Simulation summary

When a wurtzite Al0.86B0.14N(0001) film sandwiched between two W(111) electrodes under short-circuit boundary conditions (monodomain layer 8 cation planes thick, lower-fraction cation ordered into zigzag chains, abrupt junctions, bcc W strained to be commensurate with the layer) is calculated with TASK on r2SCAN+rVV10 geometries (remark: the same calculation in HSE06 missed its lab check), the n-type Schottky barrier with polarisation pointing away from the interface is 3.81 eV, the n-type SBH (polarization into the interface) is 2.98 eV, the depth of the valence-band maximum below the electrode Fermi level (P away from the interface) is 2.27 eV and the hole injection barrier at the electrode to which the polarization points is 3.10 eV.
When a Zn atom (bonded to 5 O; to 4 O without the defect; 2.55 Å from the defect) at an O vacancy (charge 0; the missing O was bonded to 2 In and 2 Zn; nearest metals In at 1.8 Å, Zn at 1.8 Å, Zn at 2.5 Å, In at 2.7 Å and Zn at 3.1 Å) in a-In-Zn-O (cation ratio In:Zn = 1:2) is calculated with DFT-r2SCAN (remark: such values missed their lab check; a learned potential made the glass), the C_Q(⁶⁷Zn) is -25.2 MHz and the asymmetry ηQ of the quadrupole coupling tensor is 0.79.